Within DFT (PBEsol), Al4NP3 (Amm2) (at 12 GPa) (remark: without LO-TO splitting) is found to have a highest zone-center phonon frequency of 638 cm⁻¹. Within r2SCAN meta-GGA, Si3C2 (Cm) (+1.6% biaxial strain in the (001) plane) is found to have a lowest optical phonon at the zone centre (negative if imaginary) of 167.2 cm⁻¹. orthorhombic PNO2F6 (Cmmm, #65) (under an applied pressure of 2 GPa) was studied in HSE06+D3, where its lattice constant a equals 6.410 Å, its lattice constant c equals 5.208 Å, its density equals 2.847 g/cm³, its mean distance to the nearest neighbour equals 1.462 Å, its shortest distance from P to its first shell of neighbours equals 1.599 Å and its longest distance from P to its first shell of neighbours equals 1.615 Å. tetragonal MgAg3 (I4/mmm, #139) was studied in r2SCAN+D3(BJ), where its theoretical band gap equals 0.0 eV.